{"formula": "Sr4CoRe2O12", "sg": "R-3m", "xc": "r²SCAN+U", "abs(CQ) for Re [MHz]": 181, "highest NQR transition frequency for Re [MHz]": 54.3}
{"formula": "Sr3TaN3", "sg": "P63/m", "xc": "r²SCAN", "abs(CQ) for Ta [MHz]": 5918, "highest NQR transition frequency for Ta [MHz]": 1268, "electric field gradient Vzz at N [×10²¹ V/m²]": -3.31, "quadrupole asymmetry parameter for nitrogen": 0.94, "abs(CQ) for N [MHz]": 1.64, "highest NQR transition frequency for N [MHz]": 1.61}
{"formula": "Sr(BF4)Br", "sg": "Pmn21", "xc": "r²SCAN", "abs(CQ) for B [MHz]": 0.220, "highest NQR transition frequency for B [MHz]": 0.113, "electric field gradient Vzz at Br [×10²¹ V/m²]": 5.27, "quadrupole asymmetry parameter for bromine": 0.18, "abs(CQ) for Br [MHz]": 39.3, "highest NQR transition frequency for Br [MHz]": 19.8}
{"formula": "NbS2Cl2", "sg": "C2/m", "xc": "r²SCAN+rVV10", "abs(CQ) for Cl [MHz]": 23.3, "highest NQR transition frequency for Cl [MHz]": 13.2}
{"formula": "MgScRhO4", "sg": "Imma", "xc": "r²SCAN", "abs(CQ) for Sc [MHz]": 8.80, "highest NQR transition frequency for Sc [MHz]": 1.69, "electric field gradient Vzz at Rh [×10²¹ V/m²]": -2.64, "quadrupole asymmetry parameter for rhodium": 0.12}
{"formula": "LaCuSn3", "sg": "Cmmm", "xc": "r²SCAN", "abs(CQ) for Cu [MHz]": 3.71, "highest NQR transition frequency for Cu [MHz]": 1.99}
{"formula": "KBe2GaCl6", "sg": "C2/c", "xc": "r²SCAN+rVV10", "abs(CQ) for Be [MHz]": 0.369, "highest NQR transition frequency for Be [MHz]": 0.191, "electric field gradient Vzz at Ga [×10²¹ V/m²]": 0.87, "quadrupole asymmetry parameter for gallium": 0.24, "abs(CQ) for Ga [MHz]": 3.60, "highest NQR transition frequency for Ga [MHz]": 1.82}
{"formula": "ScZr2Cu", "sg": "Immm", "xc": "r²SCAN", "abs(CQ) for Zr [MHz]": 41.5, "highest NQR transition frequency for Zr [MHz]": 12.4, "electric field gradient Vzz at Cu [×10²¹ V/m²]": -0.26, "quadrupole asymmetry parameter for copper": 0.64, "abs(CQ) for Cu [MHz]": 1.37, "highest NQR transition frequency for Cu [MHz]": 0.730}
{"formula": "Hf2ZrTiN4", "sg": "P2/m", "xc": "r²SCAN", "abs(CQ) for Ti [MHz]": 1.90, "highest NQR transition frequency for Ti [MHz]": 0.395}
{"formula": "K2Cu3InF12", "sg": "C2/m", "xc": "r²SCAN", "abs(CQ) for In [MHz]": 281, "highest NQR transition frequency for In [MHz]": 45.0}
{"formula": "VMoRh6", "sg": "P4/mmm", "xc": "r²SCAN", "abs(CQ) for Mo [MHz]": 0.030, "highest NQR transition frequency for Mo [MHz]": 0.009}
{"formula": "ScCrCo2Sb2", "sg": "Pmn21", "xc": "r²SCAN", "abs(CQ) for Cr [MHz]": 2.57, "highest NQR transition frequency for Cr [MHz]": 1.35}
{"formula": "CoSbP", "sg": "P21/c", "xc": "r²SCAN", "abs(CQ) for Sb [MHz]": 128, "highest NQR transition frequency for Sb [MHz]": 37.0, "electric field gradient Vzz at P [×10²¹ V/m²]": -6.35, "quadrupole asymmetry parameter for phosphorus": 0.31}
{"formula": "scheelite-type SrZnF4", "xc": "r²SCAN", "abs(CQ) for Zn [MHz]": 8.17, "highest NQR transition frequency for Zn [MHz]": 2.45, "electric field gradient Vzz at F [×10²¹ V/m²]": 7.08, "quadrupole asymmetry parameter for fluorine": 0.15}
{"formula": "CaCuTeO5", "sg": "C2/c", "xc": "r²SCAN+U", "abs(CQ) for Cu [MHz]": 100, "highest NQR transition frequency for Cu [MHz]": 50.3, "electric field gradient Vzz at Te [×10²¹ V/m²]": 18.1, "quadrupole asymmetry parameter for tellurium": 0.42}
{"formula": "Y8In2Ga", "sg": "C2/m", "xc": "r²SCAN", "abs(CQ) for Ga [MHz]": 9.83, "highest NQR transition frequency for Ga [MHz]": 4.92}